- trigonal MgAuScS3 [P3m1, No. 156]: DFT-r2SCAN ρ 4.36 g cm⁻³, formation energy with respect to competing phases 41 meV/atom, E_coh per atom 4.47 eV atom⁻¹
- orthorhombic HTeO2F [P2_12_12_1, No. 19]: r2SCAN+D4 ρ 4.66 g cm⁻³, formation energy with respect to competing phases 40 meV/atom
- monoclinic La2C2I [C2/c, No. 15]: r2SCAN+rVV10 ρ 6.00 g cm⁻³, formation energy with respect to competing phases -99 meV/atom, E_coh per atom 5.99 eV atom⁻¹, density of states at the Fermi energy 0.39 per eV per atom
- tetragonal CaB2C2 [I4/mcm, No. 140]: DFT-r2SCAN ρ 2.70 g cm⁻³, formation energy with respect to competing phases -71 meV/atom, E_coh per atom 6.37 eV atom⁻¹
- tetragonal CsCdNbTe4 [I-4, No. 82]: DFT-r2SCAN ρ 4.94 g cm⁻³, formation energy with respect to competing phases 48 meV/atom, E_coh per atom 3.15 eV atom⁻¹
- orthorhombic LiCdZn [Pnma, No. 62]: DFT-r2SCAN ρ 6.11 g cm⁻³, E_coh per atom 1.54 eV atom⁻¹, density of states at the Fermi energy 0.261 per eV per atom
- monoclinic In2Sn17 [C2, No. 5]: DFT-r2SCAN ρ 5.36 g cm⁻³, formation energy with respect to competing phases 60 meV/atom, E_coh per atom 3.11 eV atom⁻¹
- GaAsO4 [I-4]: DFT-PBEsol ρ 3.55 g cm⁻³; vs experiment: GaAsO4 (hexagonal, P3121): density = 4.2 g/cm³ (calculated from X-ray cell)
- NaSbP2Se6 [P21]: DFT-r2SCAN ρ 4.21 g cm⁻³, formation energy with respect to competing phases 10 meV/atom, E_coh per atom 2.95 eV atom⁻¹
- monoclinic Tl2TeO3 (thallium(I) tellurite) [C2, No. 5]: optB86b-vdW ρ 7.42 g cm⁻³
- trigonal CsAsTeO6 [P312, No. 149]: DFT-r2SCAN ρ 4.75 g cm⁻³, formation energy with respect to competing phases -40 meV/atom, E_coh per atom 3.94 eV atom⁻¹
- tetragonal CdTlSb [P4/nmm, No. 129]: DFT-r2SCAN ρ 7.97 g cm⁻³, formation energy with respect to competing phases 35 meV/atom, E_coh per atom 1.99 eV atom⁻¹, density of states at the Fermi energy 0.14 per eV per atom